When In2Ga3P4As in R3m, No. 160 is calculated with PET-OMat-S (machine-learned potential), the shear modulus (Hill average) is 36.23 GPa, the Young's modulus (Hill average) is 91.20 GPa, the elastic constant C11 is 113.8 GPa, the elastic constant C12 is 36.59 GPa, the elastic constant C13 is 33.19 GPa and the elastic constant C33 is 134.6 GPa.
We ran PET-OMAD-S+D3(BJ) (machine-learned potential) on Rb3K2AgBi2 in R-3m, No. 166 and found that its shear modulus (Hill average) is 7.74 GPa, its Young's modulus (Hill average) is 20.11 GPa, its elastic constant C11 is 33.34 GPa, its elastic constant C12 is 12.15 GPa, its elastic constant C13 is 6.06 GPa and its elastic constant C33 is 35.21 GPa.
When Ag2ZnPbS4 in I-4, No. 82 is calculated with SevenNet-0 (machine-learned potential), the shear modulus (Hill average) is 6.54 GPa, the Young's modulus (Hill average) is 18.86 GPa, the elastic constant C11 is 57.76 GPa, the elastic constant C12 is 52.40 GPa, the elastic constant C13 is 52.31 GPa and the elastic constant C33 is 65.28 GPa.
We ran PET-MAD-S 1.6 (machine-learned potential) on Rh2ZnAl in P4/mmm, No. 123 and found that its shear modulus (Hill average) is 100.2 GPa, its Young's modulus (Hill average) is 253.8 GPa, its elastic constant C11 is 303.9 GPa, its elastic constant C12 is 120.8 GPa, its elastic constant C13 is 123.0 GPa and its elastic constant C33 is 289.3 GPa.
When LiAgIn2Se3Te in P1, No. 1 is calculated with PET-MAD-S 1.6 (machine-learned potential), the shear modulus (Hill average) is 13.85 GPa, the Young's modulus (Hill average) is 36.95 GPa, the Poisson's ratio (Hill average) is 0.334, the longitudinal speed of sound in a polycrystal is 3.284 km/s, the transverse speed of sound in a polycrystal is 1.640 km/s and the elastic Debye temperature is 179.2 K.
When Cu2In2STe3 in C2, No. 5 is calculated with MACE-MPA-0 (machine-learned potential), the shear modulus (Hill average) is 18.55 GPa, the Young's modulus (Hill average) is 49.23 GPa, the Poisson's ratio (Hill average) is 0.327, the longitudinal speed of sound in a polycrystal is 3.598 km/s, the transverse speed of sound in a polycrystal is 1.825 km/s and the elastic Debye temperature is 198.8 K.
We ran PET-MAD-S 1.6+D3(BJ) (machine-learned potential) on PoTeSe4 in P2/m and found that its shear modulus (Hill average) is 15.18 GPa, its Young's modulus (Hill average) is 38.71 GPa, its highest zone-centre vibration of the computed cell is 223.7 cm⁻¹, its energy of mixing from TeSe2 and PoSe2 in the R-3m structure is 1.263 meV/atom and its Poisson's ratio (Hill average) is 0.275.
When Ag2HgGeS4 in I-4, No. 82 is calculated with MACE-MPA-0 (machine-learned potential), the shear modulus (Hill average) is 13.92 GPa, the Young's modulus (Hill average) is 38.20 GPa, the elastic constant C11 is 59.43 GPa, the elastic constant C12 is 46.37 GPa, the elastic constant C13 is 43.92 GPa and the elastic constant C33 is 60.07 GPa.
We ran PET-MAD-S 1.6 (machine-learned potential) on RbK2H3 in Immm, No. 71 and found that its shear modulus (Hill average) is 6.04 GPa, its Young's modulus (Hill average) is 15.46 GPa, its Poisson's ratio (Hill average) is 0.280, its longitudinal speed of sound in a polycrystal is 3.280 km/s, its transverse speed of sound in a polycrystal is 1.812 km/s and its elastic Debye temperature is 205.4 K.
We ran PET-OMat-S (machine-learned potential) on NbMoCu2Al4 in P-4m2 and found that its shear modulus (Hill average) is 51.32 GPa, its Young's modulus (Hill average) is 136.6 GPa, its elastic constant C11 is 177.3 GPa, its elastic constant C12 is 157.0 GPa, its elastic constant C13 is 92.30 GPa and its elastic constant C33 is 185.7 GPa.
When HfTaPd10 in C2/m, No. 12 is calculated with PET-MAD-S 1.6 (machine-learned potential), the shear modulus (Hill average) is 66.14 GPa, the Young's modulus (Hill average) is 174.5 GPa, the highest zone-centre vibration of the computed cell is 210.9 cm⁻¹, the energy of mixing from TaPd5 and HfPd5 in the Cmmm structure is -3.788 meV/atom, the Poisson's ratio (Hill average) is 0.319 and the longitudinal speed of sound in a polycrystal is 4.417 km/s.
When Na4KH5 in R-3m is calculated with PET-OMAD-S (machine-learned potential), the shear modulus (Hill average) is 15.85 GPa, the Young's modulus (Hill average) is 37.01 GPa, the elastic constant C11 is 36.76 GPa, the elastic constant C12 is 10.42 GPa, the elastic constant C13 is 6.83 GPa and the elastic constant C33 is 45.52 GPa.
When AuCu2Ag in Pmmm, No. 47 is calculated with PET-MAD-S 1.6 (machine-learned potential), the shear modulus (Hill average) is 38.01 GPa, the Young's modulus (Hill average) is 103.2 GPa, the Poisson's ratio (Hill average) is 0.358, the longitudinal speed of sound in a polycrystal is 3.735 km/s, the transverse speed of sound in a polycrystal is 1.755 km/s and the elastic Debye temperature is 241.0 K.
Measurements on TiO2 (phase not stated) find a Young's modulus of 283 GPa (298 K, isotropic average from single-crystal elastic constants) and a Poisson's ratio of 0.28 (polycrystal, 298 K). Measurements on TiO2 (rutile, P42/mnm) find a shear modulus of 112.4 GPa (298 K, isotropic average), a longitudinal speed of sound of 9.21 km/s (isotropic polycrystalline average) and a transverse speed of sound of 5.076 km/s (single crystal, 298 K, Hill average from single-crystal constants, Brillouin scattering). When titania(B) in C2/m, No. 12 is calculated with PET-OMAD-S (machine-learned potential), the shear modulus (Hill average) is 61.58 GPa, the Young's modulus (Hill average) is 166.3 GPa, the energy relative to the anatase structure is 1.88 meV/atom, the Poisson's ratio (Hill average) is 0.351, the longitudinal speed of sound in a polycrystal is 8.450 km/s and the transverse speed of sound in a polycrystal is 4.053 km/s.
We ran PET-OMAD-S (machine-learned potential) on TiOsTe in F-43m, No. 216 and found that its shear modulus (Hill average) is 33.31 GPa, its Young's modulus (Hill average) is 94.26 GPa, its elastic constant C11 is 231.8 GPa, its elastic constant C12 is 161.5 GPa, its elastic constant C44 is 32.14 GPa and its Poisson's ratio (Hill average) is 0.415.
When CuGa2AsTe2 in I-4m2, No. 119 is calculated with PET-MAD-S 1.6 (machine-learned potential), the shear modulus (Hill average) is 28.58 GPa, the Young's modulus (Hill average) is 72.98 GPa, the elastic constant C11 is 98.49 GPa, the elastic constant C12 is 22.10 GPa, the elastic constant C13 is 42.09 GPa and the elastic constant C33 is 80.41 GPa.
We ran SevenNet-0 (machine-learned potential) on ZrNbMo in Imma, No. 74 and found that its shear modulus (Hill average) is 24.28 GPa, its Young's modulus (Hill average) is 69.43 GPa, its Poisson's ratio (Hill average) is 0.430, its longitudinal speed of sound in a polycrystal is 4.988 km/s, its transverse speed of sound in a polycrystal is 1.749 km/s and its elastic Debye temperature is 219.8 K.
We ran MACE-MPA-0 (machine-learned potential) on Pb2TiSiO6 in P4/mmm, No. 123 and found that its shear modulus (Hill average) is 95.03 GPa, its Young's modulus (Hill average) is 242.2 GPa, its Poisson's ratio (Hill average) is 0.275, its longitudinal speed of sound in a polycrystal is 6.054 km/s, its transverse speed of sound in a polycrystal is 3.375 km/s and its elastic Debye temperature is 493.2 K.
When Mg2SnSiO6 in R3 is calculated with rigid-ion Morse (force field), the shear modulus (Hill average) is 74.29 GPa, the Young's modulus (Hill average) is 193.5 GPa, the highest zone-centre vibration of the computed cell is 830.1 cm⁻¹, the Poisson's ratio (Hill average) is 0.302, the longitudinal speed of sound in a polycrystal is 7.477 km/s and the transverse speed of sound in a polycrystal is 3.980 km/s.
When LiCaZrAu in F-43m, No. 216 is calculated with DFT-PBEsol, the shear modulus (Hill average) is 31.35 GPa, the Young's modulus (Hill average) is 81.67 GPa, the elastic constant C11 is 106.1 GPa, the elastic constant C12 is 50.34 GPa, the elastic constant C44 is 33.89 GPa and the Poisson's ratio (Hill average) is 0.303.
We ran PET-OMat-S (machine-learned potential) on IrPt2Ag in Pmmm and found that its shear modulus (Hill average) is 69.12 GPa, its Young's modulus (Hill average) is 186.1 GPa, its Poisson's ratio (Hill average) is 0.346, its longitudinal speed of sound in a polycrystal is 4.020 km/s, its transverse speed of sound in a polycrystal is 1.949 km/s and its elastic Debye temperature is 260.1 K.
When NaGaSnS4 in I-4, No. 82 is calculated with PET-OMAD-S (machine-learned potential), the shear modulus (Hill average) is 7.37 GPa, the Young's modulus (Hill average) is 19.70 GPa, the elastic constant C11 is 38.97 GPa, the elastic constant C12 is 11.93 GPa, the elastic constant C13 is 16.47 GPa and the elastic constant C33 is 20.21 GPa.
We ran DFT-PBEsol on Cs2SrZn2S4 in C2/m and found that its shear modulus (Hill average) is 17.70 GPa, its Young's modulus (Hill average) is 43.93 GPa, its highest zone-centre vibration of the computed cell is 315.5 cm⁻¹, its Poisson's ratio (Hill average) is 0.241, its longitudinal speed of sound in a polycrystal is 3.521 km/s and its transverse speed of sound in a polycrystal is 2.058 km/s.
We ran PET-OMAD-S (machine-learned potential) on MgCd4Te5 in I-4m2, No. 119 and found that its shear modulus (Hill average) is 12.53 GPa, its Young's modulus (Hill average) is 33.98 GPa, its elastic constant C11 is 60.18 GPa, its elastic constant C12 is 23.65 GPa, its elastic constant C13 is 34.22 GPa and its elastic constant C33 is 48.88 GPa.
When BaSrMg in F-43m is calculated with PET-MAD-S 1.6 (machine-learned potential), the shear modulus (Hill average) is 6.52 GPa, the Young's modulus (Hill average) is 15.94 GPa, the elastic constant C11 is 22.63 GPa, the elastic constant C12 is 3.05 GPa, the elastic constant C44 is 4.94 GPa and the Poisson's ratio (Hill average) is 0.223.
We ran PET-MAD-S 1.6+D3(BJ) (machine-learned potential) on MgThBr6 in C2/m and found that its shear modulus (Hill average) is 10.72 GPa, its Young's modulus (Hill average) is 26.28 GPa and its Poisson's ratio (Hill average) is 0.226.
When SrBaNI in P63mc, No. 186 is calculated with PET-OMAD-S (machine-learned potential), the shear modulus (Hill average) is 20.60 GPa, the Young's modulus (Hill average) is 52.50 GPa, the elastic constant C11 is 67.30 GPa, the elastic constant C12 is 27.43 GPa, the elastic constant C13 is 22.05 GPa and the elastic constant C33 is 71.46 GPa.
When GaAl3As3Sb in Amm2 is calculated with DFT-PBEsol, the shear modulus (Hill average) is 36.33 GPa, the Young's modulus (Hill average) is 91.80 GPa, the Poisson's ratio (Hill average) is 0.264, the Vickers hardness (empirical estimate) is 5.485 GPa, the longitudinal speed of sound in a polycrystal is 5.166 km/s and the transverse speed of sound in a polycrystal is 2.927 km/s.
We ran DFT-PBEsol on Na8Se3S in Pm-3m and found that its shear modulus (Hill average) is 16.08 GPa, its Young's modulus (Hill average) is 40.20 GPa, its highest zone-centre vibration of the computed cell is 234.6 cm⁻¹, its energy of mixing from Na2S and Na2Se in the Fm-3m structure is 2.957 meV/atom, its Poisson's ratio (Hill average) is 0.250 and its longitudinal speed of sound in a polycrystal is 4.387 km/s.
We ran PET-MAD-S 1.6 (machine-learned potential) on Cs2CaMgP2 in P-4m2, No. 115 and found that its shear modulus (Hill average) is 16.75 GPa, its Young's modulus (Hill average) is 40.77 GPa, its elastic constant C11 is 55.03 GPa, its elastic constant C12 is 11.69 GPa, its elastic constant C13 is 14.50 GPa and its elastic constant C33 is 31.12 GPa.
We ran optB88-vdW on AlNbO4 in F-43m and found that its shear modulus (Hill average) is 17.25 GPa, its Young's modulus (Hill average) is 48.65 GPa, its elastic constant C11 is 105.0 GPa, its elastic constant C12 is 83.06 GPa and its elastic constant C44 is 23.35 GPa.
We ran PET-OMat-S+D3(BJ) (machine-learned potential) on CdHgZn4Te6 in P3m1, No. 156 and found that its shear modulus (Hill average) is 16.77 GPa, its Young's modulus (Hill average) is 44.61 GPa, its elastic constant C11 is 64.71 GPa, its elastic constant C12 is 34.05 GPa, its elastic constant C13 is 27.20 GPa and its elastic constant C33 is 88.01 GPa.